Simulation summary

When the oxygen vacancy after N addition in the near-interface region of Al2O3 (amorphous) on In2O3(001) (bixbyite) (5.2 Å into the amorphous Al2O3 from interface 1) is calculated with TASK (remark: one site in one model; a metastable level in HSE06; includes a wider rearrangement of the stack; the same calculation in HSE06 missed its lab check), the ε(+2/+1) − E_VBM of bixbyite In2O3 is 2.50 eV and the ε(+1/0) − E_VBM of bixbyite In2O3 is 0.89 eV.